Simulation summary

r2SCAN gives Ag2BeF6 [P2/c] a compression modulus of 59 GPa.

r2SCAN+rVV10 gives BAsO₃ [R3] a compression modulus of 36 GPa.

PBEsol predicts that NiPd2CuAu4 [P4/mmm] has a compression modulus of 186 GPa.

PBEsol gives Ir₂OsO₆ [P4₂/mnm] a compression modulus of 301 GPa.

r2SCAN predicts that Ca₄Y₂Mn₃Al₉ [C2/m] has a compression modulus of 63 GPa.

r2SCAN+rVV10 gives Pb₃Zn₂S₄ [R-3m] a compression modulus of 59 GPa.

r2SCAN predicts that WFe₄B₂P [I4/mcm] has a compression modulus of 207 GPa.

r2SCAN+U gives FeRuO4 [P2/c] a compression modulus of 209 GPa.

r2SCAN+U gives Cs₄AgCu₄ZnHf₂F₂₄ [C2/m] a compression modulus of 36 GPa.

r2SCAN gives WMnB4 [R-3m] a compression modulus of 237 GPa.

r2SCAN predicts that hexagonal ReB₂ has a compression modulus of 354 GPa. In the lab, ReB2 (P63/mmc) shows a bulk modulus of 334 GPa.

r2SCAN gives BaNi9 [P-3] a compression modulus of 66 GPa.

r2SCAN+U+rVV10 gives MoF4 [I4/mmm] a compression modulus of 67 GPa.

r2SCAN predicts that Mn6Cu3Ga [C2] has a compression modulus of 101 GPa.

r2SCAN+rVV10 predicts that Ta₂MnCo₃ [P6₃/mmc] has a compression modulus of 181 GPa.

r2SCAN+rVV10 predicts that CsRbKAuPb₃Sn [Pmn2₁] has a compression modulus of 17 GPa.